Simulation summary

1. Ge1 S1 Se1, 2D form, under an in-plane biaxial strain of +1.5%: DFT (PBEsol) (remark: doubtful) electron affinity (EA) 6.00 eV
2. TaWMo2 in P2/m: SCAN density of states N(E) averaged over approximately E_F ± 0.2 eV 0.383 states/eV per atom, average electron speed at the Fermi level 7.788 10⁵ m/s
3. Ag-In-Sn compound AgIn2Sn in Cmmm: DFT (PBE) (remark: doubtful) average electron speed at the Fermi level 9.430 10⁵ m/s
4. AlCl3 in R-3c: DFT (PBE) ε(0) 13.2
5. magnesium zinc tin oxide MgZnSn2O6 in R3: GW (G0W0@PBE) calculated lowest direct bandgap 3.203 eV
6. iron rhodium tin germanide FeRh4SnGe2 in Pbam: DFT (PBE) total magnetic moment per atom 0.33 Bohr magnetons per atom
7. S1 Se1 Zr1, 2D form, under an in-plane biaxial strain of +1%: DFT (PBEsol) (remark: doubtful) electron affinity (EA) 5.21 eV
8. Al4 As3 In4 Sb5 in P3m1: PET-OMat-S (machine-learned potential) G_VRH 22.49 GPa, aggregate Young's modulus Y (VRH) 58.05 GPa, elastic stiffness constant C11 76.38 GPa, elastic stiffness constant C12 33.30 GPa, elastic stiffness constant C13 26.22 GPa, elastic stiffness constant C33 91.51 GPa
9. strontium calcium titanium oxide Sr2CaTi3O9 in P4/mmm, pressurized to 1.5 GPa: DFT (PBEsol) average volume per atom 11.6 A^3/atom
10. alpha-Ga2O3, -1.5% [1-100] uniaxial strain: MACE-MPA-0 (machine-learned potential) elastic strain energy 1.819 meV/atom, uniaxial stress (tension positive) -3.954 GPa
11. platinum gallium arsenide Pt6GaAs in P4/mmm: PET-OMAD-S (machine-learned potential) lowest zone-center optical phonon frequency (negative if imaginary) -62.25 cm^-1
12. Ge1 O4 Zr1 in Cmmm, +2% [010] uniaxial strain: PET-MAD-S 1.6 (machine-learned potential) elastic strain energy 6.197 meV/atom, uniaxial stress (tension positive) 8.648 GPa
13. nickel silicide NiSi2 in Fm-3m, -2% [001] uniaxial strain: DFT (PBEsol) density of states N(E) averaged over approximately E_F ± 0.2 eV 0.295 states/eV per atom, average electron speed at the Fermi level 6.505 10⁵ m/s, elastic strain energy 1.283 meV/atom, uniaxial stress (tension positive) -1.859 GPa
14. iron selenide FeSe in Cmme, biaxially strained by +2.4% in the (001) plane: HSE06 hybrid DFT maximum local spin moment 3.112 μ_B
15. Pb6C5Ge in P3m1: rVV10 density of states N(E) averaged over approximately E_F ± 0.4 eV 0.215 states/eV per atom
16. tantalum oxide Ta2O5 in Pbam: HSE06 hybrid DFT calculated band gap 4.37 eV [expt.: Ta2O5 (phase not stated): band gap 4.2 eV (300 K)]
17. Cl2 Cu2 Mg3 O4 in I4/mmm, pressurized to 6 GPa: PET-OMAD-S (machine-learned potential) average volume per atom 11.6 A^3/atom
18. As1 B3 N1 P1 in Cm: GFN1-xTB (tight binding) longitudinal acoustic velocity (polycrystalline average) 9.410 km s⁻¹, shear sound speed (polycrystalline) 5.324 km s⁻¹, θ_D^el 808.7 K
19. tantalum vanadium nitride Ta2VN3 in P-62m: DFT (PBE) average volume per atom 11.0 A^3/atom
20. anatase-type SnO2, biaxially strained by -4.5% in the (100) plane: GW (G0W0@PBE) calculated band gap 3.87 eV [expt.: SnO2 (P42/mnm): band gap 3.5 eV (n-type electrode)]
21. NaBaTiBiO6 in F-43m: DFT (PBE) (remark: doubtful) calculated band gap 0.51 eV
22. silver sulfide Ag2S in Cmcm: HSE06 hybrid DFT calculated lowest direct bandgap 2.165 eV [expt.: Ag2S (P21/c): band gap 1.0 eV (300 K)]
23. silver boride Ag2B3 in P63/mmc: PET-OMat-S (machine-learned potential) formation energy per atom 0.83 eV per atom
24. Ga2ScN3 in P63mc, +2.4% uniaxial strain along [11-20]: HSE06 hybrid DFT calculated band gap 3.09 eV
25. Sc4Ga3N7 in C2/m: PET-OMat-S (machine-learned potential) average volume per atom 10.9 A^3/atom
26. Ge1 Ni2 O4 in Fd-3m, +1.5% biaxial strain in (001), no Poisson relaxation: DFT (PBEsol) total magnetic moment per atom 0.57 Bohr magnetons per atom
27. barium chloride BaCl2 in Fm-3m, at the lattice parameters of SrCl2: r2SCAN meta-GGA G_VRH 14.14 GPa, aggregate Young's modulus Y (VRH) 39.43 GPa, elastic stiffness constant C11 88.37 GPa, elastic stiffness constant C12 49.29 GPa, elastic stiffness constant C44 11.36 GPa
28. tantalum vanadium silicide Ta2VSi6 in C222: MACE-MPA-0 (machine-learned potential) average volume per atom 14.0 A^3/atom
29. C1 O8 Si2 Sn1 in C2, biaxially strained by +1.5% in the (010) plane: PBE+D3(BJ) (remark: doubtful) hole effective mass (harmonic mean over directions) 3.396 m_0
30. potassium tantalum niobium oxide K2TaNbO6 in Fm-3m: MACE-MPA-0 (machine-learned potential) average volume per atom 13.2 A^3/atom
31. La2PbSnO6 in R-3, on the lattice of La2PbTiO6: DFT (PBEsol) ε(0) 32.7
32. cadmium gallium sulfide CdGa2S4 in Fd-3m: PET-MAD-S 1.6+D3(BJ) (machine-learned potential) formation energy per atom -0.82 eV per atom